We ran HSE06 on the point defect Si$_{i}^{0}$ in Cr1 P4 Si4 in P1 (36 atoms/cell) and found that its density of states within about 0.4 eV of the Fermi level is 0.120 states/eV per atom, its spin polarisation near the Fermi level is -69.55 %, its net spin moment of the cell is 5.999 μB and its largest spin moment on one atom is 2.476 μB.